Computed values

Compound, System, Functional, Remark, Result
rutile (101) TiO2/GeO2 SL, "3 and 1 cation planes in turn, stress-free, space group P21/c", r²SCAN+rVV10, not checked against measurements, effective coordination number of Ge 6; maximum germanium offset with respect to its site in the ideal structure 0.00 angstrom; maximum oxygen offset with respect to its site in the ideal structure 0.06 angstrom
"ZrO2, tetragonal, S.G. P42/nmc, cation sites 3.12% Ge and 3.12% Sn", "stress-free, one quasi-random Zr30GeSnO64 cell", r²SCAN+rVV10, -, effective coordination number of Ge 4.0; average bond distance of Ge to its bonded neighbors 1.793 angstrom; effective coordination number of Zr 6.6; average bond distance of Zr to its bonded neighbors 2.148 angstrom; effective coordination number of Sn 5.7; average bond distance of Sn to its bonded neighbors 2.068 angstrom